Within r2SCAN+rVV10, the removal of one surface atom as SiF2(g) on H-terminated Si(111) surface, one H atop each top Si atom, after F substitution of 7.8 H nm⁻² (1.15 nm² cell) (remark: not checked against measurements; an upper bound) is found to have an energy of removal at the most favourable site found, using surface ligands where any are needed of 5.18 eV.